Calculated properties

| Formula | Symmetry | System | Functional | Remark | Result | experiment |
|---|---|---|---|---|---|---|
| hexagonal Zr₄GeC₂As | P6̄m2 | (112̄0) surface, d_slab = 6.7 Å | hybrid DFT (HSE06) | - | density of electronic states g(E) within roughly 0.2 eV on either side of the Fermi level 0.443 states/eV per atom | - |
| VMn2As | Fm-3m | (110) surface, 4.0 Å film | DFT-PBEsol | doubtful | density of electronic states g(E) within roughly 0.2 eV on either side of the Fermi level 0.999 states/eV per atom; spin polarisation of the electronic states near the Fermi level -34.50 %; highest spin moment of any atom 1.625 μB | - |
| monoclinic Hf₂TaS₄Se₂ | C2/m | 2D form, 1 layer thick | DFT (LDA) | - | density of electronic states g(E) within roughly 0.2 eV on either side of the Fermi level 0.349 states/eV per atom | - |
| hexagonal CePdSb | P6₃/mmc | (112̄0) surface, d_slab = 9.1 Å | DFT (r2SCAN) | - | density of electronic states g(E) within roughly 0.2 eV on either side of the Fermi level 0.605 states/eV per atom; spin polarisation of the electronic states near the Fermi level 93.65 %; highest spin moment of any atom 1.032 μB | - |
| monoclinic Ta₃TiC₃Si | Cm | - | hybrid DFT (HSE06) | - | density of electronic states g(E) within roughly 0.2 eV on either side of the Fermi level 0.275 states/eV per atom | - |
| tetragonal SrCoNiP₂ | I4̄m2 | (100) surface, d_slab = 7.6 Å | DFT (LDA) | - | density of electronic states g(E) within roughly 0.2 eV on either side of the Fermi level 0.571 states/eV per atom; highest spin moment of any atom 0.000 μB | - |
| orthorhombic VNi₃ | Pmmn | (100) surface, d_slab = 8.1 Å | DFT-PBEsol | - | density of electronic states g(E) within roughly 0.2 eV on either side of the Fermi level 0.900 states/eV per atom | - |
| Hf2ZnN | R-3m | (11-20) surface, 4.8 Å film | hybrid DFT (HSE06) | - | density of electronic states g(E) within roughly 0.2 eV on either side of the Fermi level 0.390 states/eV per atom | - |
| NbS2 | R3m | - | TM | - | density of electronic states g(E) within roughly 0.2 eV on either side of the Fermi level 0.657 states/eV per atom | - |
| monoclinic NbPdTe₂ | P2₁/c | 2D form, 1 layer thick | r2SCAN+D3(BJ) | - | density of electronic states g(E) within roughly 0.2 eV on either side of the Fermi level 0.453 states/eV per atom | - |
| SrNi4In2 | I4/mcm | (100) surface, 7.8 Å film | hybrid DFT (HSE06) | - | density of electronic states g(E) within roughly 0.2 eV on either side of the Fermi level 0.628 states/eV per atom | - |
| DyCd2 | P6/mmm | (11-20) surface, 4.9 Å film | DFT-PBEsol | doubtful | density of electronic states g(E) within roughly 0.2 eV on either side of the Fermi level 2.677 states/eV per atom | - |
| hexagonal LuIrAl | P6̄2m | (101̄0) surface, d_slab = 17.9 Å | DFT (r2SCAN) | - | density of electronic states g(E) within roughly 0.2 eV on either side of the Fermi level 0.612 states/eV per atom | - |
| rhombohedral VTa₂NbC₄ | R3̄m | (112̄0) surface, d_slab = 6.2 Å | DFT-PBEsol | - | density of electronic states g(E) within roughly 0.2 eV on either side of the Fermi level 0.487 states/eV per atom | - |
| HfGe2 | Cmcm | (100) surface, 7.6 Å film | DFT (r2SCAN) | - | density of electronic states g(E) within roughly 0.2 eV on either side of the Fermi level 0.640 states/eV per atom | - |
| monoclinic Co₈Pt₃ | C2/m | (100) surface, d_slab = 11.7 Å | DFT (r2SCAN) | - | density of electronic states g(E) within roughly 0.2 eV on either side of the Fermi level 0.784 states/eV per atom; spin polarisation of the electronic states near the Fermi level -68.96 %; highest spin moment of any atom 2.179 μB | - |
| Sc4O5 | I4/m | - | hybrid DFT (HSE06) | - | density of electronic states g(E) within roughly 0.2 eV on either side of the Fermi level 0.255 states/eV per atom | - |
| TaWO4 | - | (100) film, about 8 Å thick ({001} on the underlying tetragonal axes), with Nb for the outermost Ta | DFT-PBEsol | doubtful: the cells may differ in a second way, such as a distortion that only some of them made, so their differences needn't come from the stated change | density of electronic states g(E) within roughly 0.2 eV on either side of the Fermi level 0.304 states/eV per atom | - |
| monoclinic FeCr₂Se₄ | C2/m | - | mBEEF | - | density of electronic states g(E) within roughly 0.2 eV on either side of the Fermi level 0.272 states/eV per atom; spin polarisation of the electronic states near the Fermi level 81.67 %; highest spin moment of any atom 3.163 μB | ordered moment 3.4 μB (monoclinic, for Fe, neutron diffraction) |
| hexagonal Ta₄SnC₂P | P6̄m2 | - | vdW-DF2 | - | density of electronic states g(E) within roughly 0.2 eV on either side of the Fermi level 0.393 states/eV per atom | - |
| tetragonal CaMgGa₂Al | I4̄m2 | (100) surface, d_slab = 4.2 Å | r2SCAN+rVV10 | - | density of electronic states g(E) within roughly 0.2 eV on either side of the Fermi level 0.435 states/eV per atom | - |
| tetragonal Y₅Ir₄In | P4/mmm | (110) surface, d_slab = 7.1 Å | DFT-PBEsol | doubtful | density of electronic states g(E) within roughly 0.2 eV on either side of the Fermi level 0.541 states/eV per atom | - |
| monoclinic ZrTiN | C2/m | (010) surface, d_slab = 9.5 Å | hybrid DFT (HSE06) | - | density of electronic states g(E) within roughly 0.2 eV on either side of the Fermi level 0.560 states/eV per atom | - |
| tetragonal ordered Hf₀.₈Ti₀.₂N | I4/m | (001) surface, d_slab = 4.5 Å | r2SCAN+SOC | - | density of electronic states g(E) within roughly 0.2 eV on either side of the Fermi level 0.539 states/eV per atom | - |
| monoclinic Ta₂Co₃Cu₃ | Cm | (010) surface, d_slab = 3.6 Å | DFT (LDA) | - | density of electronic states g(E) within roughly 0.2 eV on either side of the Fermi level 0.911 states/eV per atom; spin polarisation of the electronic states near the Fermi level -36.56 %; highest spin moment of any atom 1.102 μB | - |
| tetragonal Sc₅IrZn₄ | P4/mmm | - | DFT-PBEsol | - | density of electronic states g(E) within roughly 0.2 eV on either side of the Fermi level 0.813 states/eV per atom | - |
| tetragonal HfPt₂Si₂ | I4/mmm | (100) surface, d_slab = 3.9 Å | vdW-DF-C09 | - | density of electronic states g(E) within roughly 0.2 eV on either side of the Fermi level 0.423 states/eV per atom | - |
| trigonal Pd₂AgSn₂ | P3̄m1 | (101̄0) surface, d_slab = 3.9 Å | DFT (LDA) | - | density of electronic states g(E) within roughly 0.2 eV on either side of the Fermi level 0.505 states/eV per atom | - |
| tetragonal ScCo₄Sb₂ | P4₂/mnm | (100) surface, d_slab = 10.9 Å | HSEsol | - | density of electronic states g(E) within roughly 0.2 eV on either side of the Fermi level 0.162 states/eV per atom; spin polarisation of the electronic states near the Fermi level 36.95 %; highest spin moment of any atom 2.100 μB | - |
| tetragonal In₄SnTe₅ | I4/mmm | (110) surface, d_slab = 12.4 Å | HSE12s | - | density of electronic states g(E) within roughly 0.2 eV on either side of the Fermi level 0.394 states/eV per atom | - |
| orthorhombic Sc₂NiIn₂Sn₄ | Cmmm | (100) surface, d_slab = 8.5 Å | DFT-PBEsol | - | density of electronic states g(E) within roughly 0.2 eV on either side of the Fermi level 0.690 states/eV per atom | - |
| triclinic Pd₁₃Sn₂ | P1̄ | (010) surface, d_slab = 11.9 Å | DFT-PBEsol | - | density of electronic states g(E) within roughly 0.2 eV on either side of the Fermi level 1.086 states/eV per atom | - |